DFT results

Calculations on an AlCu5Pd4(110) slab (space group P4/mmm, No. 123) with RPBE yield an adsorption energy of CO by RPBE of -0.99 eV.
Calculations on a BiCd7Hg8O16(120) slab (space group C2/m, No. 12) with r2SCAN meta-GGA yield a work function of 3.64 eV.